Computed values

crystal & symmetry & theory & magnetic moment per atom [μ_B/atom] \\
\hline
RhAu & I4$_1$/amd & vdW-DF & 0.50 \\